Simulation summary

Within GGA-PBEsol, a sheet of Se1 Sn1 is found to have a min. optical phonon freq. at Γ (imag. as negative) of 21.54 cm-1.

Within Stillinger-Weber (force field), orthorhombic ordered Hg0.5Zn0.5S0.5Te0.5 (Pmm2) is found to have a min. optical phonon freq. at Γ (imag. as negative) of 83.53 cm-1.